Computed values

monoclinic HfO2 (P21/c, monoclinic), N_O defect, at the 4e position, surrounded by 3 hafnium and 1 oxygen atoms averaging 2.19 Å away | r²SCAN with HSE06 band edges (remark: a further charge may be stable; a charge may not be stable; the carriers may be the host's own; this method missed its lab check) | highest stable charge state: 5 e